Calculated properties

formula; space group; method; remark; result
NaSbTi2O6; #12; DFT (PBEsol); -; "hole mass (harmonic mean over directions) 1.151 m_e; shear modulus (Hill average) 39.12 GPa; Young's modulus (Hill average) 99.50 GPa; Poisson's ratio (Hill average) 0.272; longitudinal speed of sound in a polycrystal 5.710 km/s"
Hg2Al3GaSe4; #8; r2SCAN meta-GGA; -; "hole mass (harmonic mean over directions) 0.582 m_e; highest zone-centre vibration of the computed cell 454.3 cm⁻¹; energy of mixing from HgGa2Se2 and HgAl2Se2 in the C2/m structure -5.788 meV/atom"
Ca4ZnHg3As4; #1; DFT-LDA; doubtful: the gap is so narrow that the bands may be inverted; hole mass (harmonic mean over directions) 0.400 m_e
PbGe2Br6; #12; EV93; doubtful; hole mass (harmonic mean over directions) 1.213 m_e
TiZrSnS6; #8; rVV10; -; "hole mass (harmonic mean over directions) 0.742 m_e; highest zone-centre vibration of the computed cell 342.6 cm⁻¹"
SrGe2S3; P-3m1; optB88-vdW; -; hole mass (harmonic mean over directions) 0.304 m_e
MgZn3STeSe2; #25; r2SCAN meta-GGA; doubtful; hole mass (harmonic mean over directions) 0.576 m_e
Ba3SrBr4I4; #107; DFT (PBEsol); -; "hole mass (harmonic mean over directions) 0.887 m_e; shear modulus (Hill average) 6.85 GPa; Young's modulus (Hill average) 18.93 GPa; highest zone-centre vibration of the computed cell 145.1 cm⁻¹; energy of mixing from BaBrI and SrBrI in the P4/nmm structure 3.156 meV/atom; Poisson's ratio (Hill average) 0.382"